First-principles data

Q: What does optB86b-vdW give for CrSi4NbN6 [P-3m1]?
A: The magnetic moment is 0.27 μB/atom.

Task: estimate the PBEsol result for Co6Pd [C2/m] (+1.2% biaxial strain in the (001) plane).
Answer: magnetic moment 1.47 μB/atom